DFT results

- Ba2CaB2SeS5 (Cm): SevenNet-l3i5+D3(BJ) (machine-learned potential) transverse wave speed c_T in a polycrystalline solid 2.072 km/s, θ_D^el 239.8 K
- K2NaLiZn2Te4 (C222): PET-OMat-S (machine-learned potential) transverse wave speed c_T in a polycrystalline solid 1.220 km/s, θ_D^el 130.0 K
- Ba2Ag5BiSe3S3 (Cm): PET-MAD-S 1.6+D3(BJ) (machine-learned potential) transverse wave speed c_T in a polycrystalline solid 1.754 km/s, θ_D^el 201.7 K
- Na3TaSeS3 (Cm): SevenNet-0 (machine-learned potential) transverse wave speed c_T in a polycrystalline solid 1.068 km/s, θ_D^el 116.4 K
- Zr2PN (P4/mmm): PBEsol transverse wave speed c_T in a polycrystalline solid 4.089 km/s, θ_D^el 548.1 K
- Li2CuSbS4 (I-4): SevenNet-l3i5 (machine-learned potential) transverse wave speed c_T in a polycrystalline solid 2.124 km/s, θ_D^el 254.7 K
- MnAg3S4 (I-42m): r²SCAN transverse wave speed c_T in a polycrystalline solid 1.355 km/s, θ_D^el 164.6 K
- VCr2Co6Al3 (Immm): PET-OMat-S (machine-learned potential) transverse wave speed c_T in a polycrystalline solid 3.789 km/s, θ_D^el 553.8 K
- Cs2Ge2TeSeS4 (P1): PBEsol transverse wave speed c_T in a polycrystalline solid 1.185 km/s, θ_D^el 122.7 K
- K6F4BrCl (C2/m): PBEsol transverse wave speed c_T in a polycrystalline solid 2.130 km/s, θ_D^el 244.5 K
- Cd2HgZnS4 (Cm): PBEsol transverse wave speed c_T in a polycrystalline solid 1.905 km/s, θ_D^el 223.4 K
- Cs2SrPb2Se2S2 (C2/m): PBEsol transverse wave speed c_T in a polycrystalline solid 1.339 km/s, θ_D^el 137.8 K
- Be2Zn2STe3 (Pmm2): BLYP+D4 transverse wave speed c_T in a polycrystalline solid 2.558 km/s, θ_D^el 298.0 K
- BaPbMgO2Br2 (Cm): PBEsol transverse wave speed c_T in a polycrystalline solid 1.763 km/s, θ_D^el 206.6 K
- Li2ThGeSe3S (Pm): PBEsol transverse wave speed c_T in a polycrystalline solid 2.039 km/s, θ_D^el 241.0 K
- SrCo2O3 (Cmmm): PBEsol transverse wave speed c_T in a polycrystalline solid 2.868 km/s, θ_D^el 410.1 K